First-principles data

| compound | space group | system | theory | remark | result | experiment |
|---|---|---|---|---|---|---|
| monoclinic MnIrTe$_4$ | P2/m, #10 | - | r2SCAN+rVV10 | - | frequency of the lowest Γ-point optical mode (negative values denote imaginary frequencies) 65.88 1/cm | - |
| cubic CuNi$_4$W | F$\bar{4}$3m, #216 | - | DFT-PBEsol | - | frequency of the lowest Γ-point optical mode (negative values denote imaginary frequencies) -30.19 1/cm | - |
| CuAg | Pmmn | - | PET-OMat-S (machine-learned potential) | - | frequency of the lowest Γ-point optical mode (negative values denote imaginary frequencies) 63.95 1/cm | - |
| orthorhombic Al$_2$InNAs$_2$ | Imm2, #44 | -2.25% biaxial strain in the (100) plane, other dimensions held | DFT (r2SCAN) | - | frequency of the lowest Γ-point optical mode (negative values denote imaginary frequencies) 102.7 1/cm | - |
| tetragonal Nb$_4$N$_5$ | I4/m, #87 | -0.8% biaxial strain in the (001) plane | DFT-PBEsol | - | frequency of the lowest Γ-point optical mode (negative values denote imaginary frequencies) 149.7 1/cm | - |
| monoclinic NS | P2$_1$/c, #14 | - | r2SCAN+D3(BJ) | doubtful: a label or description may not fit the structure that was computed | frequency of the lowest Γ-point optical mode (negative values denote imaginary frequencies) 84.90 1/cm | - |
| LaNiO2 | P4/mmm | - | DFT-PBEsol | - | frequency of the lowest Γ-point optical mode (negative values denote imaginary frequencies) 108.3 1/cm | - |
| GaPSiTe | P3m1 | - | PET-OMat-S+D3(BJ) (machine-learned potential) | - | frequency of the lowest Γ-point optical mode (negative values denote imaginary frequencies) 68.23 1/cm | - |
| tetragonal Mg$_2$NaRbAs$_2$ | P4mm, #99 | - | MACE-MPA-0 (machine-learned potential) | - | frequency of the lowest Γ-point optical mode (negative values denote imaginary frequencies) 57.30 1/cm | - |
| cubic TaAlPb$_2$O$_6$ | Fm$\bar{3}$m, #225 | at 3 GPa | hybrid DFT (HSE06) | - | frequency of the lowest Γ-point optical mode (negative values denote imaginary frequencies) 32.80 1/cm | - |
| rhombohedral LiSbTe$_2$ | R$\bar{3}$m, #166 | - | PET-OMat-S (machine-learned potential) | - | frequency of the lowest Γ-point optical mode (negative values denote imaginary frequencies) 37.19 1/cm | - |
| trigonal Al$_2$Co$_2$Si | P$\bar{3}$m1, #164 | - | HISS | - | frequency of the lowest Γ-point optical mode (negative values denote imaginary frequencies) 254.3 1/cm | - |
| RbLi5Bi2 | P3m1 | - | hybrid DFT (HSE06) | - | frequency of the lowest Γ-point optical mode (negative values denote imaginary frequencies) 26.64 1/cm | - |
| trigonal Hg$_3$SSe$_2$ | P3m1, #156 | on the lattice of Cd3SSe2 | DFT-PBEsol | - | frequency of the lowest Γ-point optical mode (negative values denote imaginary frequencies) 15.19 1/cm | - |
| L12 Pt$_3$Co | - | +1.5% biaxial strain in the (001) plane | DFT (r2SCAN) | - | frequency of the lowest Γ-point optical mode (negative values denote imaginary frequencies) 105.2 1/cm | - |
| tetragonal NbAgNa$_2$O$_4$ | I$\bar{4}$2m, #121 | - | r2SCAN+D3(BJ) | - | frequency of the lowest Γ-point optical mode (negative values denote imaginary frequencies) 51.09 1/cm; one-third of the trace of the high-frequency dielectric tensor 3.192; n$_{avg}$ (long-wavelength limit, mean over directions) 1.786; Δn (n$_e$ − n$_o$) -0.194 | - |
| BaRhNiGa2 | I-4m2 | - | DFT-PBEsol | - | frequency of the lowest Γ-point optical mode (negative values denote imaginary frequencies) 97.77 1/cm; phonon-limited in-plane resistivity ρ$_{ab}$ at 300 K 30.73 μΩ cm; ρ$_{ph}$(300 K) along c 20.45 μΩ cm; electron-phonon coupling parameter 0.357; electron mean free path (EMFP) at 300 K 7.107 nm | - |
| trigonal VW$_3$Si$_2$C$_6$ | P3m1, #156 | at 2.5 GPa | DFT (r2SCAN) | - | frequency of the lowest Γ-point optical mode (negative values denote imaginary frequencies) 38.65 1/cm | - |
| trigonal Bi$_2$Cd$_2$Sr | P$\bar{3}$m1, #164 | - | DFT (LDA) | - | frequency of the lowest Γ-point optical mode (negative values denote imaginary frequencies) 36.75 1/cm | - |
| orthorhombic NbTaHfC$_2$ | Imm2, #44 | - | DFT (r2SCAN) | - | frequency of the lowest Γ-point optical mode (negative values denote imaginary frequencies) 121.9 1/cm | - |
| wurtzite MgSe | P6$_3$mc, #186 | +1.5% biaxial strain in the (11-20) plane, other dimensions held | DFT-PBEsol | - | frequency of the lowest Γ-point optical mode (negative values denote imaginary frequencies) 56.04 1/cm; one-third of the trace of the high-frequency dielectric tensor 4.756; n$_{avg}$ (long-wavelength limit, mean over directions) 2.181 | unstrained MgSe (phase not stated): refractive index 2.42 (at 589 nm); unstrained MgSe (rock salt, Fm-3m): electronic permittivity 5.9 |
| K3GeSe3 | C2/m | - | DFT (r2SCAN) | - | frequency of the lowest Γ-point optical mode (negative values denote imaginary frequencies) 46.87 1/cm; one-third of the trace of the high-frequency dielectric tensor 4.037; n$_{avg}$ (long-wavelength limit, mean over directions) 2.009 | - |
| tetragonal PbHgS$_2$ | P$\bar{4}$m2, #115 | at 1.5 GPa | PBE0+SOC | - | frequency of the lowest Γ-point optical mode (negative values denote imaginary frequencies) 14.11 1/cm | - |
| trigonal PbFe$_2$Ba$_3$Se$_9$ | P$\bar{3}$m1, #164 | - | DFT (r2SCAN) | - | frequency of the lowest Γ-point optical mode (negative values denote imaginary frequencies) -45.12 1/cm | - |